DFT results

Formula, Symmetry, Case, Functional, Remark, Principal ¹¹⁹Sn hyperfine value (smallest in size) [MHz], Principal ¹¹⁹Sn hyperfine value (middle in size) [MHz], Principal ¹¹⁹Sn hyperfine value (largest in size) [MHz]
rutile SnO2, P42/mnm, "Ga on Sn's site next to Ta on Sn's site, charge +1, spin 1/2, about Cs symmetry, nucleus: Sn with 6 O at 2.00 to 2.19 Å, 2.19 Å from the atom with the most spin", DFT-HSE06, the isotropic part lacks core polarization, 100, 103, 116